Computed values

[r2SCAN] gamma′-Co₃Ta, substitutional Sb impurity at the Ta site (Sb_{Ta}), 25% Sb doping: cell parameter a = 3.612 Å, mean distance between the dopant and its 12 nearest neighbours = 2.576 Å, change in average atomic volume = 1.023 %
[r2SCAN] V6FeIr (Pm-3): cell parameter a = 4.692 Å
[r2SCAN] CaPt₇Si₂Sr₂ (C2/m, no. 12), substitutional Ba impurity at the Sr site (Ba_{Sr}), 1/6 substitution: cell parameter a = 9.725 Å, b-axis lattice constant = 5.618 Å, lattice parameter c = 8.886 Å, mean distance between the dopant and its 16 nearest neighbours = 3.389 Å, change in average atomic volume = 0.717 %
[r2SCAN] Ti3Mn3SiAs2 (P-62m), Sb substituting for As, 1 in 6 (remark: doubtful): cell parameter a = 6.532 Å, lattice parameter c = 3.663 Å, mean distance between the dopant and its 9 nearest neighbours = 2.717 Å, change in average atomic volume = 2.413 %